DFT results

compound; symmetry; system; method; remark; result; observed
BeZnSi2As4; No. 82; -; HSE06; -; "unit-cell edge length a 7.727 angstrom; lattice parameter b 10.81 angstrom; c 5.463 angstrom; mass per unit volume 4.429 g/cc; mean NN distance 2.317 angstrom"; -
Fe4CoIn2; No. 166; [0001] axis strained uniaxially by -1.5%; PBEsol; -; total magnetic moment per atom 1.44 μB/atom; -
LiCrO2 (lithium chromium oxide); No. 12; -; r2SCAN; -; total magnetic moment per atom 0.00 μB/atom; -
SrCuBi; No. 129; -; MS-B86bl; -; calculated energy gap 0.00 eV; -
Cs2SO3; No. 164; -; HSE06; -; calculated direct band gap 5.785 eV; -
Zr2Ti5C3N4; No. 160; -; PET-OMat-S (machine-learned potential); -; bulk modulus B0 249 GPa; -
CF2OS; No. 14; -; HSE06+D3(BJ); -; lowest zone-center optical phonon frequency (negative if imaginary) 25.85 cm-1; -
alpha-cristobalite silicon dioxide; No. 92; sheared by +4.5% between the [001] and [110] axes; PBEsol; -; calculated energy gap 5.47 eV; unstrained SiO2 (phase not stated): band gap = 9.0 eV (300 K)
Cu2CdSiTe4; No. 40; -; LDA; -; calculated direct band gap 0.167 eV; -
Li7BiO6; R3; -; r2SCAN; doubtful; orientationally averaged effective hole mass (harmonic average) 2.921 m_0; -
C28H15N5; No. 2; under 1.5 GPa pressure; rVV10; -; "unit-cell edge length a 6.424 angstrom; lattice parameter b 8.031 angstrom; c 17.80 angstrom; mass per unit volume 1.558 g/cc; mean NN distance 1.171 angstrom; minimum first-shell distance around N 1.019 angstrom"; -
Ti4Ge2SnPb; No. 10; -; r2SCAN; -; average distance from the Ge site to its 6 nearest neighbors 2.543 angstrom; -
EuNi4Sb2; I4/mcm; -; MACE-MPA-0 (machine-learned potential); -; Debye temperature (elastic) 261.0 K; -
InBiS2; No. 12; -; PBEsol; -; electronic density of states near the Fermi level (within about 0.2 eV) 0.143 states/eV per atom; -
CoCl3 (cobalt trichloride); No. 162; -; GW (G₀W₀@HSE06); doubtful: differences from other cells or methods may come from unequal k-meshes, smearings or other settings; calculated energy gap 4.54 eV; -
ordered Mg0.25Hg0.25Zn0.5Te; No. 38; -; EV93; -; electron effective mass 0.09 m_0; -
PdCo3GeSi3; No. 146; -; PBEsol; -; atomic volume 11.8 Å³/atom; -
ordered Ca2AsBr0.5I0.5; No. 166; -; r2SCAN; -; heat of formation -1.77 eV per atom; -
ordered CaAuSi0.75Ge0.25; No. 146; -; HSE12s; -; atomic volume 23.0 Å³/atom; -
Ba4SO3; No. 215; -; PBEsol; -; heat of formation -2.35 eV per atom; -
Fe2CoMn3; P2/m; -1% biaxial strain in the (010) plane; PBEsol; -; "unit-cell edge length a 4.189 angstrom; lattice parameter b 2.436 angstrom; c 5.901 angstrom; mass per unit volume 9.252 g/cc; mean NN distance 2.396 angstrom; minimum first-shell distance around Co 2.408 angstrom"; -
Ni3Ga; No. 139; [110] axis strained uniaxially by -0.75%; HSE06; -; atomic volume 11.1 Å³/atom; -
Mg2AgAlSe4; No. 121; -; PBEsol; -; static dielectric constant ε0 8.1; -
Re2Sn3Te10; P-3m1; -; LAK; -; electronic density of states near the Fermi level (within about 0.4 eV) 0.627 states/eV per atom; -